Calculations on the reaction MoOBr2* → MoBr2* + O* on Mo(321) with optB88-vdW//rev-vdW-DF2 (remark: this method puts whole depositions too far uphill; a pose with a barely broken bond is lower) yield a ΔE_r (each adsorbed species calculated separately) of -0.57 eV. Calculations on aqueous Si-Sn scission with F⁻ as the etching species (SiH3-SnH3 cluster for SiGeSn) (3 further explicit waters, etchant at 1 mol/L, associative path) with ωB97M-V/C-PCM//B3LYP-D4 (remark: this method missed its lab check; no saddle was found, so a constrained structure stands in for it) yield a relative free energy of TS2 at 25 °C (Si-Sn cleavage, separated reactants taken as zero) of 25.9 kJ/mol and a ΔG‡ for Si-O bond formation via TS3 measured from the separated reactants at 25 °C of 18.4 kJ/mol. Calculations on adsorbed atomic N on the (0001) surface of Ru [P63/mmc] (unreconstructed, with the B step (close-packed, with a triangular microfacet), on the vicinal (01-19) surface with terraces 10.5 Å wide on average, between A and B steps in turn, one N per 8.1 Å of step, with N at the step, in an hcp hollow, bonded to 2 Ru of the terrace and 1 Ru of the step's foot) with r2SCAN+rVV10 on rescaled PBEsol geometries (remark: not checked against measurements) yield a ΔE vs. lowest-energy terrace site of 0.49 eV. With ωB97M-V//ωB97X-D3(BJ), we obtain for the gas-phase abstraction MoOCl3 + H → MoOCl2 + HCl (remark: this method missed its lab check on activation energies) an enthalpic barrier at 298 K from infinitely separated reactants along the triplet reaction path of 23.8 kJ/mol.